First-principles data

LAK on r²SCAN geometries gives an In atom (bonded to 6 O at 2.09 to 2.34 Å) in amorphous mixed oxide of indium, gallium and zinc in the atomic proportions 1:1:2 (defect-free, quenched sample 1) (remark: such values missed their lab check, which had only other elements; a learned potential made the glass) a ¹¹⁵In quadrupolar coupling constant C_Q of -144 MHz.

HSE06 on r²SCAN geometries predicts that an In atom (with a share of the trapped electrons; neighbours O at 2.16, 2.19 and 2.23 Å; nearest metal Zn at 2.62 Å; 1.71 Å from the defect) at an O vacancy holding one H (charge -1; as H on metal; the missing O was bonded to 1 In, 1 Ga and 1 Zn; nearest metals In at 1.7 Å, Zn at 1.8 Å, Ga at 2.3 Å, In at 3.7 Å and In at 4.2 Å) in a-InGaZnO4 at a low density of 4.75 g/cm³ (remark: such values missed their lab check, which had only other elements; a learned potential made the glass; metals trap two of the electrons, and in HSE06 such forms are almost never as stable as charge +1) has a ¹¹⁵In quadrupolar coupling constant C_Q of -441 MHz and an EFG asymmetry parameter η of 0.60.

r²SCAN with semicore states gives an In atom (bonded to 6 O at 2.04 to 2.34 Å) in In2O3 with an amorphous structure (defect-free, quenched sample 3) (remark: such values missed their lab check, which had only other elements; a learned potential made the glass) a ¹¹⁵In quadrupolar coupling constant C_Q of -248 MHz.

HSE06 on r²SCAN geometries predicts that an In atom (bonded to 6 O at 2.07 to 2.57 Å) in amorphous mixed oxide of indium, gallium and zinc in the atomic proportions 2:2:1 (defect-free, quenched sample 1) (remark: such values missed their lab check, which had only other elements; a learned potential made the glass) has a ¹¹⁵In quadrupolar coupling constant C_Q of 219 MHz.

LAK on r²SCAN geometries predicts that an In atom (bonded to 5 O; to 4 O without the defect; 3.80 Å from the defect) at an O vacancy holding two H (charge +2; as one H on metal and a hydroxyl; the missing O was bonded to 3 In; nearest metals In at 1.9 Å, In at 2.1 Å, In at 2.3 Å, In at 3.1 Å and Ga at 3.3 Å) in amorphous mixed oxide of indium, gallium and zinc in the atomic proportions 2:1:1 (remark: such values missed their lab check, which had only other elements; a learned potential made the glass) has a ¹¹⁵In quadrupolar coupling constant C_Q of 130 MHz.

LAK on r²SCAN geometries predicts that an In atom (bonded to 6 O; 2.60 Å from the defect) at interstitial H (charge +1; as a hydroxyl; nearest metals In at 2.6 Å, In at 2.7 Å, In at 2.8 Å, Ga at 2.8 Å and In at 2.9 Å) in amorphous mixed oxide of indium, gallium and zinc in the atomic proportions 3:1:2 (remark: such values missed their lab check, which had only other elements; a learned potential made the glass) has a ¹¹⁵In quadrupolar coupling constant C_Q of -145 MHz.

LAK on r²SCAN geometries predicts that an In atom (bonded to 6 O; to 4 O without the defect; 3.44 Å from the defect) at an O vacancy (charge +2; the missing O was bonded to 3 In; nearest metals In at 1.7 Å, In at 2.3 Å, In at 2.4 Å, In at 3.1 Å and In at 3.3 Å) in amorphous mixed oxide of indium, gallium and zinc in the atomic proportions 10:1:1 (remark: such values missed their lab check, which had only other elements; a learned potential made the glass; includes a lasting rearrangement of the glass) has a ¹¹⁵In quadrupolar coupling constant C_Q of -262 MHz.

HSE06 on r²SCAN geometries gives an In atom (bonded to 5 O; 3.76 Å from the defect) at an O vacancy holding two H (charge 0; as two H on metals; the missing O was bonded to 3 In; nearest metals In at 2.0 Å, In at 2.2 Å, In at 2.5 Å, Zn at 2.6 Å and In at 3.6 Å) in amorphous In-Ga-Zn oxide (In:Ga:Zn = 3:1:1) (remark: such values missed their lab check, which had only other elements; a learned potential made the glass) a ¹¹⁵In quadrupolar coupling constant C_Q of 106 MHz.

r²SCAN gives an In atom (bonded to 5 O; 2.71 Å from the defect) at an O vacancy holding one H (charge +1; as H on metal; the missing O was bonded to 1 In and 2 Ga; nearest metals Ga at 1.9 Å, Ga at 1.9 Å, In at 2.7 Å, Zn at 3.4 Å and In at 3.5 Å) in amorphous In-Ga-Zn oxide (In:Ga:Zn = 1:3:2) (remark: such values missed their lab check, which had only other elements; a learned potential made the glass) a ¹¹⁵In quadrupolar coupling constant C_Q of 422 MHz and an EFG asymmetry parameter η of 0.20.

HSE06 on r²SCAN geometries predicts that an In atom (bonded to 5 O; 3.74 Å from the defect) at interstitial H (charge -1; as H on metal; nearest metals In at 1.7 Å, In at 2.4 Å, In at 3.1 Å, Zn at 3.3 Å and Zn at 3.6 Å) in amorphous In-Ga-Zn oxide (In:Ga:Zn = 4:2:3) (remark: such values missed their lab check, which had only other elements; a learned potential made the glass; usually not the lowest form at this charge) has a ¹¹⁵In quadrupolar coupling constant C_Q of 116 MHz.

r²SCAN with semicore states gives an In atom (bonded to 6 O at 2.13 to 2.20 Å) in amorphous In-Zn oxide (In:Zn = 5:1) (defect-free, quenched sample 2) (remark: such values missed their lab check, which had only other elements; a learned potential made the glass) a ¹¹⁵In quadrupolar coupling constant C_Q of -84 MHz.